DFT results

r²SCAN gives HfNb2C2 (space group R-3m) (face: (0 0 1), rich: C) a (001) surface energy γ for the lowest-energy termination at the carbon-rich limit of 2.65 J m⁻² and a Φ of the (001) surface (lowest-energy termination, C-rich limit) of 4.68 eV.